When CdTe (zinc blende, F-43m) is measured, the electron affinity is 4.28 eV (300 K). The (10-10) surface of wurtzite CdTe (P63mc) (7.9 Å film) was studied in GGA-PBEsol, where its E_vac − E_CBM equals 3.88 eV.

Within HSE, a neutral Li interstitial in CeC3O6H3 (R3m) (26-atom cell) is found to have a net spin magnetisation per cell of 3 Bohr magnetons and a maximum spin magnetic moment on a single atom of 1.029 Bohr magnetons.